Computed values

When CuCaP₂ in Cmcm is calculated with DFT (r2SCAN), the shear modulus μ is 32.6 GPa, the tensile modulus is 86.9 GPa, the Poisson coefficient is 0.33, the crystal density is 3.96 g cm⁻³, the bulk modulus is 85.4 GPa and the universal anisotropy index (5G_V/GR + KV/KR − 6) is 1.9.